DFT results

| formula | space group | theory | result |
|---|---|---|---|
| Sr₃Mg₆In₅ | Immm | r2SCAN | shear modulus 23 GPa; Young's modulus 57 GPa |
| GeTe₂ | P-3m1 | r2SCAN+rVV10 | net magnetic moment 0.0 μB/atom |
| KMgSb | P4/nmm | r2SCAN | lattice thermal conductivity along a at 300 K by the Boltzmann equation in r2SCAN 4.86 W/(m K); lattice thermal conductivity along b at 300 K by the Boltzmann equation in r2SCAN 4.86 W/(m K); lattice thermal conductivity along c at 300 K by the Boltzmann equation in r2SCAN 1.54 W/(m K); free path beyond which half of the heat is carried at 300 K by the Boltzmann equation in r2SCAN 29.0 nm; mean lattice thermal conductivity with one isotope of each element at 300 K by the Boltzmann equation in r2SCAN 3.81 W/(m K); share of the heat-carrying phonons' scattering that is by four-phonon collisions in r2SCAN at 300 K 11.3 % |
| Na₃RuH₇ | P4₂/mnm | HSE06 | calculated least direct gap 4.00 eV; density 2.48 g/cm³; energy above competing phases -69 meV/atom |